With PBEsol, we obtain for hexagonal AuZn (space group P6_3/mmc, hexagonal) an a-axis length of 3.930 Å, a unit-cell parameter c of 5.380 Å, a density of 12.11 g cm⁻³, a mean NN distance of 2.637 Å and a minimum nearest-neighbour distance of 2.637 Å.
With PBE, we obtain for orthorhombic ordered NiGe0.5Si0.5 (space group Pmc2_1, orthorhombic) an a-axis length of 3.415 Å, a lattice parameter b of 5.747 Å, a unit-cell parameter c of 5.294 Å, a density of 6.972 g cm⁻³, a mean NN distance of 2.319 Å and a minimum nearest-neighbour distance of 2.291 Å.